Computed values

We ran DFT (PBEsol) on the (11-20) surface plane of PbKP [#186] (4.1 Å slab) and found that its electron affinity is 2.21 eV.
When the (010) surface plane of CrIn2TeO8 [#65] (3.4 Å slab) is calculated with MS0, the electron affinity is 5.85 eV.
When a two-dimensional crystal of WFeO4Cl [#129] (2 layers thick) is calculated with hybrid DFT (HSE06) (remark: not the ground state), the electron affinity is 6.11 eV.
When the (010) surface plane of Na2CsF3 [#71] (9.1 Å slab) is calculated with DFT (LDA), the electron affinity is 1.38 eV.
When the (100) surface plane of ScNaK2F6 [#87] (11.9 Å slab) is calculated with DFT (PBEsol), the electron affinity is 1.72 eV.
We ran HISS on the (010) surface plane of GaCrAg2F8 [#65] (7.6 Å slab) and found that its electron affinity is 3.75 eV.
We ran vdW-DF-C09 on the (100) surface of Ca2MoN3 [P-1] (9.8 Å film) and found that its electron affinity is 1.74 eV.
When the (110) surface of KSrRhH6 [F-43m] (10.8 Å film) is calculated with rev-vdW-DF2, the electron affinity is 2.29 eV.
We ran hybrid DFT (HSE06) on a two-dimensional crystal of rhombohedral CrCl3 (1 ML) and found that its electron affinity is 4.46 eV.
We ran DFT (PBEsol) on a (110) film of La3CuO6 (about 10 Å thick (on the ordered crystal's own axes), with S for the outermost O) and found that its electron affinity is 5.17 eV.
We ran LDA+U+SOC on the (10-10) surface of CsNiI3 [P63/mmc] (6.8 Å film) (remark: not the ground state) and found that its electron affinity is 3.85 eV.
We ran hybrid DFT (HSE06) on the (11-20) surface plane of ordered Mg0.5Cd0.5S0.75Te0.25 [#156] (4.2 Å slab) and found that its electron affinity is 3.02 eV.
When the (11-20) surface plane of ordered LiBa0.5Sr0.5Bi [#164] (9.9 Å slab) is calculated with DFT (PBEsol), the electron affinity is 2.71 eV.
When the (100) surface plane of HfGeO4 [#113] (11.6 Å slab) is calculated with WC, the electron affinity is 4.42 eV.
When the (001) surface plane of AuKCl4 [#14] (6.0 Å slab) is calculated with DFT (PBEsol), the electron affinity is 5.03 eV.
We ran vdW-DF2 on the (10-10) surface plane of LaLi3As2 [#164] (14.9 Å slab) and found that its electron affinity is 3.78 eV.